We ran ωB97X-D3(BJ) on gaseous ReF3⁺ (quartet, cation of: rhenium trifluoride) and found that its Hirshfeld charge on the Re atom is 1.18 e, its Hirshfeld charge on each F atom is -0.06 e, its Hirshfeld spin population on the Re atom is 2.63 and its Hirshfeld spin population on each F atom is 0.12.
We ran ωB97X-D3(BJ) on gaseous ReO3Cl (name: chlorotrioxorhenium) and found that its Hirshfeld charge on the Re atom is 0.87 e, its Hirshfeld charge on each O atom is -0.27 e and its Hirshfeld charge on the Cl atom is -0.06 e.
We ran ωB97X-D3(BJ) on gaseous ReO2Cl3⁻ (doublet, anion of: trichlorodioxorhenium) and found that its Hirshfeld charge on the Re atom is 0.57 e, its Hirshfeld charge on each O atom is -0.33 e, its least positive Hirshfeld charge on one Cl atom is -0.33 e, its most positive Hirshfeld charge on one Cl atom is -0.26 e, its Hirshfeld spin population on the Re atom is 0.64 and its Hirshfeld spin population on each O atom is 0.11.
We ran ωB97X-D3(BJ) on gaseous ReMe3⁺ (quartet, cation of: trimethylrhenium) and found that its Hirshfeld charge on the Re atom is 0.74 e, its Hirshfeld charge on each methyl ligand is 0.08 e, its Hirshfeld spin population on the Re atom is 2.74 and its Hirshfeld spin population on each methyl ligand is 0.09.